We ran rev-vdW-DF2 on the band of the wag of GeH2 bonded to two Si (mixed with the twist of GeH2 bonded to two Si; one mode per cell) at the reacting site before the step H* + H* → H2(g) (with one atom from each of two neighbouring top atoms that aren't dimerised (SiH-H and GeH-H); each site atom also has an outer H) on H-passivated Si(001)-2×1 (2.4 nm² surface cell) and found that its harmonic wavenumber is 559 cm-1.